{"formula": "PtSSe on SnS2 with the Se plane at the interface (Se-Pt-S upward), sliding from AbC AcB to AbC BaC stacking", "case": "bottom-up stacking notation, uppercase anions, strained into a commensurate 1×1 cell", "xc": "LDA", "remark": "not checked against measurements; the LDA lacks long-range dispersion", "interlayer binding energy (in AbC AcB stacking) [meV/Å²]": 11.97}
{"formula": "5-layer stack of BN in Ab Ba Cb Ba Ab stacking", "case": "site order: bottom to top, uppercase = anion", "xc": "rev-vdW-DF2", "remark": "not checked against measurements; this method probably binds layers somewhat too strongly", "interlayer binding energy (per interface) [meV/Å²]": 21.23}
{"formula": "a stack of α-In2Se3-type Ga2Se3 (fourfold side down), α-In2Se3-type Ga2Se3 (fourfold side up) and α-In2Se3-type Ga2Se3 (fourfold side up) (bottom to top) in AbBcA BaCcB CbAaC stacking", "case": "sites lettered from the bottom, anions in capitals", "xc": "optB86b-vdW", "remark": "not checked against measurements; rough, as the gap is nearly or fully closed; sensitive to the choice of valence shells", "interlayer binding energy (per interface) [meV/Å²]": 19.97}
{"formula": "a parallel bilayer of WS2 sliding from AbA BcB to AbA CaC stacking", "case": "at +1% biaxial strain, sites lettered from the bottom, anions in capitals", "xc": "rev-vdW-DF2", "remark": "not checked against measurements; this method probably binds layers somewhat too strongly", "interlayer binding energy [meV/Å²]": 22.08, "sliding barrier [meV per unit cell]": 15.94, "sliding barrier per area [meV/Å²]": 1.796}
{"formula": "parallel-stacked WSi2N4 bilayer on the sliding path from AbBcBbA BcCaCcB to AbBcBbA CaAbAaC stacking", "case": "site order: bottom to top, uppercase = anion", "xc": "optB86b-vdW", "remark": "not checked against measurements; this method probably binds layers somewhat too strongly", "interlayer binding energy [meV/Å²]": 27.27, "sliding barrier [meV per unit cell]": 11.82, "sliding barrier per area [meV/Å²]": 1.613}
{"formula": "a 5-layer stack of WSe2 in AbA BcB CbC AcA CaC stacking", "case": "sites lettered from the bottom, anions in capitals", "xc": "rev-vdW-DF2", "remark": "not checked against measurements; sensitive to the choice of valence shells", "interlayer binding energy (per interface) [meV/Å²]": 22.79}
{"formula": "4-layer stack of MoSi2N4 in AbBcBbA BcCaCcB CaAbAaC AbBcBbA stacking", "case": "site order: bottom to top, uppercase = anion", "xc": "optB86b-vdW", "remark": "not checked against measurements; this method probably binds layers somewhat too strongly", "interlayer binding energy (per interface) [meV/Å²]": 26.88}
{"formula": "monolayer GaSe-type AlS on a polar monolayer of CuInP2S6", "case": "√3×√3 on 1×1 cells, rotated by 30°, the polar layer strained to fit, the polar layer's dipole away from GaSe-type AlS, which lies on its side without the Cu", "xc": "rev-vdW-DF2", "remark": "not checked against measurements; this method probably binds layers somewhat too strongly", "interlayer binding energy [meV/Å²]": 16.47}
{"formula": "parallel bilayer of H-WTe2 on GaS sliding from AbbA BcB to AbbA CaC stacking", "case": "bottom-up stacking notation, uppercase anions, strained into a commensurate 1×1 cell", "xc": "LDA", "remark": "not checked against measurements; the LDA lacks long-range dispersion", "interlayer binding energy (in AbbA CaC stacking) [meV/Å²]": 11.30}
{"formula": "a bilayer of α-In2Se3-type In2Te3 (fourfold side down) on α-In2Se3-type In2Te3 (fourfold side up) sliding from AcBbA BcCaB to AcBbA CaAbC stacking", "case": "sites lettered from the bottom, anions in capitals", "xc": "rev-vdW-DF2", "remark": "not checked against measurements; a layer's own planes slip at some shifts, so it may keep its form only by symmetry; sensitive to the choice of valence shells", "interlayer binding energy [meV/Å²]": 15.86, "peak interlayer shear stress [MPa]": 310}
{"formula": "a bilayer of GaSe-type GaInSe2 (Se-Ga-In-Se from the bottom) on ZrSe2 sliding from AbC AccA to AbC BaaB stacking", "case": "sites lettered from the bottom, anions in capitals, strained to a common lattice", "xc": "r2SCAN+rVV10", "remark": "not checked against measurements", "interlayer binding energy (in AbC AccA stacking) [meV/Å²]": 16.01, "sliding barrier (out of AbC AccA stacking) [meV per unit cell]": 21.58, "sliding barrier per area (out of AbC AccA stacking) [meV/Å²]": 1.697, "sliding barrier (out of AbC BaaB stacking) [meV per unit cell]": 8.39}
{"formula": "a 4-layer stack of GaS in AbbA BccB CbbC AccA stacking", "case": "sites lettered from the bottom, anions in capitals", "xc": "rev-vdW-DF2", "remark": "not checked against measurements; this method probably binds layers somewhat too strongly", "interlayer binding energy (per interface) [meV/Å²]": 15.85}
{"formula": "monolayer HfS2 on a polar monolayer of CuBiP2S6", "case": "√3×√3 on 1×1 cells, rotated by 30°, the polar layer strained to fit, the polar layer's dipole towards HfS2, which lies on its side with the Cu", "xc": "rev-vdW-DF2", "remark": "not checked against measurements; this method probably binds layers somewhat too strongly", "interlayer binding energy [meV/Å²]": 18.58}